Calculated properties

r²SCAN gives the (11-20) surface plane of MgSe<sub>2</sub>Zn (R3m, no. 160) (4.1 Å film) a specific surface energy of 0.39 J/m2.

PET-OMAD-S (machine-learned potential) gives the (001) surface plane of C49 hafnium disilicide (Cmcm, no. 63) (7.3 Å film) a specific surface energy of 1.73 J/m2.

PBE predicts that the (110) surface plane of FeMnNi (I4mm, no. 107) (3.5 Å film) (remark: not the ground state) has a specific surface energy of 2.10 J/m2.

PBE gives the (11-20) surface of Ni2Cu5 (R-3m) (3.8 Å film) a specific surface energy of 1.78 J/m2.